Computed values

| Crystal | Symmetry | System | Theory | Remark | Substitution energy E_sub [eV] |
|---|---|---|---|---|---|
| CuAlSeTe | Cc | P substituting for Te, 1 in 10 | r2SCAN+D4+SOC | doubtful: it includes the strain energy of another functional's geometry | 0.49 |
| Mg2Sc3Cu | P4/mmm | Pb substituting for Mg, 1 in 8 | PET-OMAD-S (machine-learned potential) | - | -1.26 |
| LaScGa6 | P4/mmm | Ge substituting for Ga (next to 8 Ga, 2 La and 2 Sc), 1 in 24 | r2SCAN+rVV10 | - | -0.03 |
| NiAs-type SnCu | P63/mmc | Ga substituting for Cu, 1 in 16 | DFT (PBEsol) | - | 0.25 |